TaRu6Al5 (Cmmm, orthorhombic) | r2SCAN | volume: 13.7 Å3/atom
MgZn3O4 (Cm) | AMSET without the carriers' screening of phonons (r2SCAN's bands fitted to HSE06's, with spin-orbit coupling) | polar optical phonon (POP) fraction of intrinsic hole scattering at 900 K: 90 % | p-type power factor anisotropy at 900 K (AMSET, best-axis peak over worst-axis value at the same doping): 2.1 | doping-optimised p-type AMSET power factor along the most favourable axis at 900 K: 8.8 μW/(cm K²) | AMSET-predicted p-type electrical conductivity at a carrier density of 10¹⁹ cm⁻³ and T = 900 K: 2 S/cm | μp from AMSET at 900 K and 10¹⁹ holes/cm³: 1 cm²/(V s)
La2O2(O2) (C2/m, monoclinic) | r2SCANh | formation energy from the elements: -3.16 eV atom⁻¹
Lu2ZnSe4 (Fd-3m), (111) surface | r2SCAN | specific surface energy: 0.67 J/m^2
Ti3Ni4Al2 (P-3m1), (0001) surface, no spin | r2SCAN | electron work function: 2.77 eV
Mg7Au2In (I4/mmm) | Ziman's formula (on r2SCAN's electron-phonon coupling, with PBEsol's spin-orbit correction) | r2SCAN phonon-limited temperature coefficient of resistivity α at 300 K with any correction for spin-orbit coupling: 0.363 % per K
ordered MgSe0.5S0.5 (R3m, rhombohedral) | r2SCAN | shear modulus μ: 19 GPa | modulus of elasticity: 52 GPa
EuLu2O4 (Pnma) | r2SCAN | mass per unit volume: 9.77 g/cc | signed distance to the hull of all other phases (positive above): -1 meV/atom | cohesive energy: 6.80 eV atom⁻¹
Ho2ZnSb4 (P-4m2, tetragonal), (110) surface plane | r2SCAN | specific surface energy: 0.65 J/m^2
Mn5Co6Ga (P-3m1, trigonal), (01-12) surface plane | r2SCAN | specific surface energy: 2.48 J/m^2
Pt7InGe2 (I4/mmm, tetragonal) | r2SCAN | calculated energy gap: 0.00 eV
K2HgSnTe4 (I-42m, tetragonal) | r2SCAN | r2SCAN Boltzmann-transport lattice thermal conductivity κl along the best-conducting direction at 300 K: 1.03 W/m-K